Computed values

| Compound | System | Functional | Remark | Reaction threshold energy from thermochemistry at 0 K [eV] |
|---|---|---|---|---|
| electron-attachment-induced fragmentation of vapor-phase ZnBrI into ZnI⁻ and neutral Br | - | B2GP-PLYP-D3(BJ)//ωB97X-D3(BJ) | not checked against measurements | 1.46 |
| polar dissociation of an isolated MoCl(CO)$_3$ molecule to MoCl(CO)$_2$⁻ and CO⁺ by electron impact | - | CCSD(T)//ωB97X-D3(BJ) | not checked against measurements | 13.27 |
| dissociative electron attachment to gas-phase Sb(SH) giving Sb⁻ + SH | - | r2SCAN-D4//ωB97X-D3(BJ) | not checked against measurements | 1.36 |
| the gas-phase dissociative electron attachment e⁻ + Rh(MeCp)(CO) → Rh(MeCp)⁻ + CO | - | ωB97M-V//ωB97X-D3(BJ) | not checked against measurements; a ground state's spin is unsure | 1.28 |
| dissociation of an isolated CoF(CO) molecule into Co(CO) and F⁻ upon capture of a free electron | - | PBE0-D3(BJ)//ωB97X-D3(BJ) | not checked against measurements | 2.27 |
| dissociative electron ionization of gaseous GaH$_3$(NH$_3$) to GaH$_3$⁺ (as an ion–neutral complex), NH$_3$ and 2 electrons | - | ωB97M-V//ωB97X-D3(BJ) | not checked against measurements | 11.05 |
| the gas-phase dissociative ionization e⁻ + InH(NEt2) → InH⁺ + NEt2 + 2 e⁻ | - | PBE0-D3(BJ)//ωB97X-D3(BJ) | not checked against measurements | 8.96 |
| gas-phase EI fragmentation pathway YOBr + e⁻ → YO + Br⁺ + 2e⁻ | - | B2GP-PLYP-D3(BJ)//ωB97X-D3(BJ) | not checked against measurements | 15.79 |
| the gas-phase dissociative ionization e⁻ + RhMeCl2 → RhCl2⁺ + CH3 + 2 e⁻ | - | ωB97M-V//ωB97X-D3(BJ) | not checked against measurements; a ground state's spin is unsure | 12.19 |
| gas-phase dissociative ionization e⁻ + 4-MeOC6H4NH2 → C6H6N⁺ (SMILES Nc1cc[c]cc1) + OCH3 + 2 e⁻ | parent molecule: 4-methoxyaniline | B2GP-PLYP-D3(BJ)//ωB97X-D3(BJ) | this method's mean absolute error is over its lab check's limit | 11.95 |
| electron-impact fragmentation of YFCl$_2$ gas into the cation YCl$_2$⁺ and the atomic anion F⁻ | - | PBE0-D3(BJ)//ωB97X-D3(BJ) | not checked against measurements | 9.99 |
| gas-phase ion-pair formation e⁻ + PH(NMe2) → PH⁻ + NMe2⁺ + e⁻ | - | PBE0-D3(BJ)//ωB97X-D3(BJ) | not checked against measurements; a ground state's spin is unsure; the ion is taken intact, though it has a lower isomer | 10.61 |
| electron-attachment-induced fragmentation of vapor-phase SnHI into SnH⁻ and neutral I | - | CCSD(T)//ωB97X-D3(BJ) | not checked against measurements | 1.45 |
| gas-phase ion-pair formation e⁻ + SiMe2(NMe2) → SiMe2⁺ + NMe2⁻ + e⁻ | - | B2GP-PLYP-D3(BJ)//ωB97X-D3(BJ) | not checked against measurements | 10.14 |
| dissociation of an isolated MoI$_5$ molecule into MoI$_4$ and I⁻ upon capture of a free electron | - | r2SCAN-D4//ωB97X-D3(BJ) | not checked against measurements | -2.30 |
| F-atom loss on electron ionization of gaseous IF$_5$ (products: IF$_4$⁺ + F + 2 e⁻) | - | CCSD(T)//ωB97X-D3(BJ) | not checked against measurements | 13.45 |
| gas-phase dissociative ionization e⁻ + Co(allyl)(CO)2 → Co(allyl)(CO)⁺ + CO + 2 e⁻ | - | ωB97M-V//ωB97X-D3(BJ) | not checked against measurements; far from the other functionals; the double hybrid and the other functionals disagree; spin-contaminated | 8.10 |
| ion-pair production in the gas phase (e + WO$_2$(OH) → WO$_2$⁺ + OH⁻ + e) | - | ωB97M-V//ωB97X-D3(BJ) | not checked against measurements | 12.44 |
| dissociative (e,2e) ionization of gas-phase Pt(CO)$_2$(OH$_2$) to CO⁺ and neutral Pt(CO)(OH$_2$) | - | r2SCAN-D4//ωB97X-D3(BJ) | not checked against measurements | 15.03 |
| gas-phase dissociative electron attachment e⁻ + BCl2(OiPr) → BCl(OiPr) + Cl⁻ | - | ωB97M-V//ωB97X-D3(BJ) | not checked against measurements | 1.65 |
| gas-phase ion-pair formation e⁻ + TaCl(OEt) → Ta(OEt)⁺ + Cl⁻ + e⁻ | - | r2SCAN-D4//ωB97X-D3(BJ) | not checked against measurements; a ground state's spin is unsure | 8.26 |
| gas-phase formation of a rearranged NSi$_2$H$_6$⁺ ion via e⁻ + SiH$_3$(NSi$_2$H$_6$) → SiH$_3$ + NSi$_2$H$_6$⁺ + 2e⁻ | - | B2GP-PLYP-D3(BJ)//ωB97X-D3(BJ) | not checked against measurements | 10.39 |
| gas-phase dissociative electron attachment e⁻ + cyclohexene → C6H9 (SMILES [CH]1C=CCCC1) + H⁻ | - | CCSD(T)//ωB97X-D3(BJ) | not checked against measurements | 2.85 |
| dissociation of an isolated GeFI$_2$ molecule into GeI$_2$ and F⁻ upon capture of a free electron | - | r2SCAN-D4//ωB97X-D3(BJ) | not checked against measurements | 0.31 |